Calculations on Au₂LaO₄ (C2/c) with r2SCAN yield an electrons per atom (filled shells, O 2p) of 4.9 and a band centre from the valence band top (filled shells, O 2p) of -4.06 eV. Calculations on Ga₄Ir₃Ni (I4/mmm) with r2SCAN yield an electrons per atom (filled shells, Ga 4p) of 2.2 and a band centre from the Fermi level (filled shells, Ga 4p) of -5.12 eV. Calculations on Zr3CuAu2Al3 (P-62m) with r2SCAN yield an electrons per atom (filled shells, Al 3p) of 2.6 and a band centre from the Fermi level (filled shells, Al 3p) of -3.37 eV. Calculations on Sn₅Sc₆ (Ibam) with r2SCAN yield an electrons per atom (filled shells, Sc 3d) of 1.8, a band centre from the Fermi level (filled shells, Sc 3d) of -1.45 eV, an electrons per atom (filled shells, Sn 5s) of 1.4, a band centre from the Fermi level (filled shells, Sn 5s) of -7.40 eV, an electrons per atom (filled shells, Sn 5p) of 3.2 and a band centre from the Fermi level (filled shells, Sn 5p) of -2.20 eV. With r2SCAN, we obtain for HfYb₂H₈ (Imm2) an electrons per atom (filled shells, H 1s) of 1.1 and a band centre from the valence band top (filled shells, H 1s) of -5.44 eV. Calculations on Sn₂AlTlF₈ (P1̄) with r2SCAN yield an electrons per atom (filled shells, Sn 5s) of 1.7, a band centre from the valence band top (filled shells, Sn 5s) of -3.30 eV, an electrons per atom (filled shells, Sn 5p) of 0.9, a band centre from the valence band top (filled shells, Sn 5p) of -3.57 eV, an electrons per atom (filled shells, F 2p) of 5.6 and a band centre from the valence band top (filled shells, F 2p) of -4.17 eV. Calculations on NaLi2CoF6 (P1) with r2SCAN+U yield an electrons per atom (filled shells, Co 3d) of 6.6, a band centre from the valence band top (filled shells, Co 3d) of -4.23 eV, an electrons per atom (filled shells, F 2p) of 5.7 and a band centre from the valence band top (filled shells, F 2p) of -1.96 eV. With r2SCAN, we obtain for Sn₂V₆YGe₄ (P6/mmm) an electrons per atom (filled shells, Y 4d) of 2.4, a band centre from the Fermi level (filled shells, Y 4d) of -2.37 eV, an electrons per atom (filled shells, V 3d) of 4.0, a band centre from the Fermi level (filled shells, V 3d) of -1.51 eV, an electrons per atom (filled shells, Sn 5s) of 1.3 and a band centre from the Fermi level (filled shells, Sn 5s) of -7.56 eV. Calculations on Sn₂Ba₃As₄ (P2₁/c) with r2SCAN+rVV10 yield an electrons per atom (filled shells, Ba 5p) of 6.0, a band centre from the valence band top (filled shells, Ba 5p) of -13.09 eV, an electrons per atom (filled shells, Sn 5s) of 1.3, a band centre from the valence band top (filled shells, Sn 5s) of -7.60 eV, an electrons per atom (filled shells, Sn 5p) of 2.4 and an electrons per atom (filled shells, As 4s) of 1.7. With r2SCAN, we obtain for Ni2MnAl (P4/mmm) an electrons per atom (filled shells, Ni 3d) of 8.8, a band centre from the Fermi level (filled shells, Ni 3d) of -2.61 eV, an electrons per atom (filled shells, Mn 3d) of 5.6, a band centre from the Fermi level (filled shells, Mn 3d) of -3.15 eV, an electrons per atom (filled shells, Al 3p) of 2.6 and a band centre from the Fermi level (filled shells, Al 3p) of -4.29 eV. Calculations on PdEu₂Si₃ (P6/mmm) with r2SCAN yield an electrons per atom (filled shells, Eu 5d) of 1.7, a band centre from the Fermi level (filled shells, Eu 5d) of -2.96 eV, an electrons per atom (filled shells, Eu 4f) of 6.8, a band centre from the Fermi level (filled shells, Eu 4f) of -0.29 eV, an electrons per atom (filled shells, Pd 4d) of 9.3 and a band centre from the Fermi level (filled shells, Pd 4d) of -3.49 eV. With r2SCAN, we obtain for SnInPt₂ (Pmmn) an electrons per atom (filled shells, Pt 5d) of 9.0, a band centre from the Fermi level (filled shells, Pt 5d) of -3.56 eV, an electrons per atom (filled shells, In 5s) of 1.2, a band centre from the Fermi level (filled shells, In 5s) of -5.69 eV, an electrons per atom (filled shells, In 5p) of 1.9 and a band centre from the Fermi level (filled shells, In 5p) of -3.62 eV. With r2SCAN+rVV10, we obtain for Pb2Ti3O8 (C2/m) an electrons per atom (filled shells, O 2p) of 4.9 and a band centre from the valence band top (filled shells, O 2p) of -3.28 eV. Calculations on CaRh6GeAs3 (P-6m2) with r2SCAN yield an electrons per atom (filled shells, As 4s) of 1.6, a band centre from the Fermi level (filled shells, As 4s) of -12.25 eV, an electrons per atom (filled shells, As 4p) of 3.5 and a band centre from the Fermi level (filled shells, As 4p) of -4.72 eV. With r2SCAN, we obtain for zirconium monogermanide (ZrGe) (Fm3̄m) an electrons per atom (filled shells, Zr 4d) of 3.0, a band centre from the Fermi level (filled shells, Zr 4d) of -2.42 eV, an electrons per atom (filled shells, Ge 4s) of 1.4, a band centre from the Fermi level (filled shells, Ge 4s) of -8.69 eV, an electrons per atom (filled shells, Ge 4p) of 3.0 and a band centre from the Fermi level (filled shells, Ge 4p) of -2.55 eV. Calculations on K₂As (R3̄m) with r2SCAN+rVV10 yield an electrons per atom (filled shells, K 3p) of 6.0, a band centre from the valence band top (filled shells, K 3p) of -15.18 eV, an electrons per atom (filled shells, As 4s) of 1.7, a band centre from the valence band top (filled shells, As 4s) of -9.56 eV, an electrons per atom (filled shells, As 4p) of 4.4 and a band centre from the valence band top (filled shells, As 4p) of -1.45 eV.